Crystal, Space group, Theory, Result
SrFeCoSi2, F222, HSE06, density of states N(E) averaged over approximately EF ± 0.4 eV 0.301 states/eV per atom
WV2C3, Cm, r2SCAN, formation energy -0.2 eV atom⁻¹